First-principles data

| crystal | space group | method | mean net atomic charge of Sc from Bader analysis [e] | mean net atomic charge of Hf from Bader analysis [e] | mean net atomic charge of Ag from Bader analysis [e] | mean net atomic charge of Sn from Bader analysis [e] |
|---|---|---|---|---|---|---|
| ScHfAg2Sn2 | P3m1, No. 156 | r2SCAN | 1.47 | 1.27 | -0.76 | -0.61 |